Calculated properties

Q: What does HSEsol give for Ru2Co2Ni in P2/m, monoclinic (remark: doubtful: the cell isn't fully relaxed)?
A: The DOS near EF (about ±0.4 eV) is 0.471 states/eV per atom, the spin polarisation in the vicinity of the Fermi level is -4.91 %, the largest local magnetic moment (spin contribution) is 2.222 μB and the energy of mixing ΔE_mix (reference states: Ru2Co3 and Ru2Ni3, both in space group R-3m) is -13.93 meV per atom.